We ran PBE on MnNiF4 (space group Cmmm) (remark: not the ground state) and found that its magnetization M is 1.16 μB/atom.